Computed values

## romarchite (stannous oxide), dilute In impurity
r²SCAN+rVV10 results
remark: it replaces Sn; with a chemical potential of 0.0 eV for the replaced atom
impurity solution energy relative to its pure element: 0.07 eV

## Hf3Ni4Sb4 (001) (I-42m), terminated by a half layer of Ni, with Sb beneath, from the bulk band edges
HSE06 results
ionization potential: 4.28 eV

## MnP2O7 (010) (P21/c), O-terminated, with O beneath
r²SCAN+U results
local moment on the manganese atoms nearest the surface: 3.26 Bohr magnetons

## M-holmium tantalate, Ho antisite on the Ta site
r²SCAN with HSE06 band edges results
remark: further charges may be stable; 4f levels left out
(-1/-2) defect level above the top of the valence band: 1.58 eV
(-1/-2) defect level below the bottom of the conduction band: 4.13 eV

## Sr3CaHf4O12 (Pm), substitutional Fe impurity at the Hf site, 2c lattice site at (0.49, 0.25, 0.97) in reduced coordinates
r²SCAN with HSE06 band edges results
unpaired-electron count n_unp at a net charge of +1: 3
unpaired-electron count n_unp at a net charge of 0: 4
unpaired-electron count n_unp at a net charge of -1: 5
unpaired-electron count n_unp at a net charge of -2: 4

## BaSi6ON8 (Imm2), O vacancy, at the allowed chemical potentials that minimize its formation energy
r²SCAN with HSE06 band edges results
remark: further charges may be stable
formation energy in the 0 charge state with the Fermi level at the valence band maximum: 0.53 eV
formation energy in the -1 charge state with the Fermi level at the valence band maximum: 5.21 eV
formation energy in the -2 charge state with the Fermi level at the valence band maximum: 10.13 eV
formation energy in the -3 charge state with the Fermi level at the valence band maximum: 15.82 eV
formation energy in the -4 charge state with the Fermi level at the valence band maximum: 22.01 eV

## BaLaAuTeSe2 (Cmcm), Au vacancy, at the allowed chemical potentials that minimize its formation energy
r²SCAN+rVV10 with HSE06 band edges results
formation energy in the 0 charge state with the Fermi level at the valence band maximum: 1.01 eV
formation energy in the -1 charge state with the Fermi level at the valence band maximum: 1.03 eV

## fergusonite gadolinium niobate (110), GdO-terminated, with O beneath
r²SCAN results
surface energy per unit area: 1.20 J m⁻²